First-principles data

Calculations on PbTa4O11 [R32] (temp. 300 K) with r²SCAN yield a 100 × F_cubic/F_harmonic at classical thermal displacements of 13, a 100 × τ_4ph⁻¹/τ_total⁻¹ for heat-carrying modes of 20 and a wave-like tunneling share of κ_L in percent of 38.